{"formula": "InGaAl2Sb4", "sg": "Amm2", "xc": "PET-OMAD-S (machine-learned potential)", "compression modulus [GPa]": 49}
{"formula": "ZnCP2", "sg": "C2/m", "xc": "rVV10", "compression modulus [GPa]": 46}
{"formula": "NbW3Ti2C3", "sg": "P3m1", "xc": "PET-MAD-S 1.6 (machine-learned potential)", "compression modulus [GPa]": 234}
{"formula": "Sr2BN2I", "sg": "R-3m", "xc": "PET-OMat-S (machine-learned potential)", "compression modulus [GPa]": 42}
{"formula": "Ti2N2S", "sg": "I4/mmm", "xc": "PET-OMAD-S (machine-learned potential)", "compression modulus [GPa]": 139}
{"formula": "Cd2Hg2ZnS5", "sg": "R3m", "xc": "PET-OMAD-S (machine-learned potential)", "compression modulus [GPa]": 61}
{"formula": "Hg3ZnSe4", "sg": "I-42m", "xc": "PET-MAD-S 1.6 (machine-learned potential)", "compression modulus [GPa]": 50}
{"formula": "MnRuRhGe", "sg": "F-43m", "xc": "MACE-MPA-0 (machine-learned potential)", "compression modulus [GPa]": 233}
{"formula": "TiLi2", "sg": "P6/mmm", "xc": "MACE-MPA-0 (machine-learned potential)", "compression modulus [GPa]": 29}
{"formula": "MgLi2SiTe4", "sg": "I-42m", "xc": "DFT (PBEsol)", "compression modulus [GPa]": 29}
{"formula": "VIr2Rh", "sg": "P4/mmm", "xc": "DFT (PBEsol)", "compression modulus [GPa]": 333}
{"formula": "Nb6RhGa", "sg": "Pm-3", "xc": "PET-OMat-S (machine-learned potential)", "compression modulus [GPa]": 168}
{"formula": "Cd3Hg3Se2Te4", "sg": "C222", "xc": "DFT (PBEsol)", "compression modulus [GPa]": 44}
{"formula": "Sc3PS2", "sg": "Immm", "xc": "SevenNet-l3i5 (machine-learned potential)", "compression modulus [GPa]": 109}
{"formula": "KNaTl2Cl4", "sg": "P2/m", "xc": "DFT (PBEsol)", "compression modulus [GPa]": 22}
{"formula": "Ca2AuP", "sg": "Fm-3m", "xc": "PET-MAD-S 1.6 (machine-learned potential)", "compression modulus [GPa]": 54}
{"formula": "CuBTeSe", "sg": "Cc", "xc": "DFT (r2SCAN)", "compression modulus [GPa]": 85}
{"formula": "YGaO3", "sg": "R3c", "xc": "PET-OMAD-S (machine-learned potential)", "compression modulus [GPa]": 137}
{"formula": "CsLiHgTe2", "sg": "I-4m2", "xc": "DFT (PBEsol)", "compression modulus [GPa]": 21}
{"formula": "Rb2TeBr4", "sg": "I4/mmm", "xc": "PET-OMat-S (machine-learned potential)", "compression modulus [GPa]": 8}
{"formula": "PdAgO2", "sg": "C2/m", "xc": "DFT (PBEsol)", "compression modulus [GPa]": 89}
{"formula": "AgRuAu2", "sg": "I-4m2", "xc": "SevenNet-0 (machine-learned potential)", "remark": "doubtful: it relaxed to a cell whose proportions differ from the given one's by over 8%", "compression modulus [GPa]": 137}
{"formula": "Si3GeS6Se2", "sg": "P1", "xc": "rVV10", "remark": "doubtful: it relaxed to a cell whose proportions differ from the given one's by over 8%", "compression modulus [GPa]": 18}
{"formula": "Ag2SrGeCl6", "sg": "R3", "xc": "DFT (PBEsol)", "compression modulus [GPa]": 36}
{"formula": "ScTiIrGa", "sg": "P4mm", "xc": "MACE-MPA-0 (machine-learned potential)", "compression modulus [GPa]": 119}
{"formula": "Ta3W2Ti", "sg": "P4/mmm", "xc": "DFT (PBEsol)", "compression modulus [GPa]": 212}
{"formula": "VNb2", "sg": "I4/mmm", "xc": "DFT-LDA", "compression modulus [GPa]": 192}
{"formula": "Sr2AuO2Cl", "sg": "R-3m", "xc": "MACE-MPA-0 (machine-learned potential)", "compression modulus [GPa]": 46}
{"formula": "TaAgPtZn", "sg": "I-4m2", "xc": "hybrid DFT (HSE06)", "remark": "doubtful: it relaxed to a cell whose proportions differ from the given one's by over 8%", "compression modulus [GPa]": 189}
{"formula": "YIn2Ga2N5", "sg": "Imm2", "xc": "DFT (PBEsol)", "compression modulus [GPa]": 146}
{"formula": "Ba2AuCu", "sg": "P4/mmm", "xc": "PET-MAD-S 1.6 (machine-learned potential)", "compression modulus [GPa]": 28}
{"formula": "HfTi2Ir9", "sg": "P-3m1", "xc": "DFT (r2SCAN)", "compression modulus [GPa]": 315}